Simulation summary

## hexagonal NbS4Ti (#194)
r²SCAN+rVV10 results
volume: 19 Å³/atom

## monoclinic In3S2 (#12), temperature: 900, bands: hse06, doping: 19
Boltzmann transport in two models of scattering (r²SCAN's bands fitted to HSE06's, with spin-orbit coupling) results
two-signed Seebeck coefficient at 900 K: -2 μV/K